Formula  Space group  System  Method  Remark  E_f [eV/atom]
rhombohedral Sn₆CuAg₅  R3̄, no. 148  -  AM05  doubtful: it includes the strain energy of another functional's geometry  0.01
tetragonal PtIn₅  I4/mcm, no. 140  -  BEEF-vdW  doubtful: it includes the strain energy of another functional's geometry  -0.13
monoclinic Fe₂CoPd₈  C2/m, no. 12  -  DFT (PBEsol)  doubtful  -0.06
monoclinic Ba₂ThAg₂Se₅  C2/m, no. 12  -  r²SCAN+SOC  doubtful: it includes the strain energy of another functional's geometry  -1.65
orthorhombic Hf₃Co₂Ge₃  Cmcm, no. 63  -  r2SCAN meta-GGA  -  -0.62
monoclinic K₄SnPbSe₂Te₂  Pm, no. 6  -  DFT-LDA  doubtful: it includes the strain energy of another functional's geometry  -0.80
monoclinic ordered Ba₀.₅Sr₁.₅CuSi₂O₇  Cm, no. 8  -  DFT (PBEsol)  -  -2.62
K2Po  Fm-3m  -  HSE06 hybrid DFT  -  -1.03
monoclinic Ba₂MgAgAl₄  C2/m, no. 12  -  PET-OMAD-S (machine-learned potential)  -  -0.13
rhombohedral As₃SeS₂Cl₃  R3, no. 146  -  HSE06+D3(BJ)  -  -0.40
trigonal nickel selenide (NiSe)  P3̄m1, no. 164  nanosheet, 1L  BEEF-vdW  -  -0.19
LaAuZnAs2  P3m1  -  OFR2  doubtful: it includes the strain energy of another functional's geometry  -0.76
MgCd3Zn2Te5Se  Cm  -  r2SCAN meta-GGA  -  -0.65
monoclinic ordered Mg₀.₆Zn₀.₃Hg₀.₁S₀.₂Te₀.₈  Cm, no. 8  -  r2SCAN meta-GGA  -  -0.84
trigonal AlPSiS  P3m1, no. 156  nanosheet, 1L  DFT-LDA  -  -0.52
orthorhombic ordered CsRu₂As₁.₅P₀.₅  Amm2, no. 38  -  SevenNet-0 (machine-learned potential)  -  -0.47
hexagonal NiSn₃  P6₃/m, no. 176  -  BLYP  doubtful: it includes the strain energy of another functional's geometry  0.20
orthorhombic MgZr₃Ir₂NiAl₂  Amm2, no. 38  -  r2SCAN meta-GGA  -  -0.77
orthorhombic ordered Ba₀.₇₅Sr₀.₂₅O  Amm2, no. 38  -  AM05  -  -2.60
Pt2CoPdNi4Si4  I4mm  -  HSE06 hybrid DFT  -  -0.63
Ag7Cu  Cmmm  -  PET-OMat-S (machine-learned potential)  -  0.04
tetragonal Mg₄ScRh₅  P4/mmm, no. 123  -  rMS-RPBEl  doubtful: it includes the strain energy of another functional's geometry  -0.54
monoclinic BaLa₈Ir₄  C2/m, no. 12  -  MACE-MPA-0 (machine-learned potential)  -  -0.58
monoclinic RhSnTe  P2₁/c, no. 14  -  PET-OMAD-S+D3(BJ) (machine-learned potential)  -  -0.55